formula  case  functional  remark  N↑ − N↓ summed over all Hf atoms [electrons]  N↑ − N↓ summed over all O atoms [electrons]  N↑ − N↓ summed over all Sc atoms [electrons]  N↑ − N↓ summed over all Si atoms [electrons]
ferroelectric orthorhombic HfO2  Si-Sc pair (Si_Hf–Sc_Hf), spin-1/2 center with charge -2 and roughly C1 symmetry  HSE06  the electron may be partly the host's own  0.04  0.35  0.01  0.60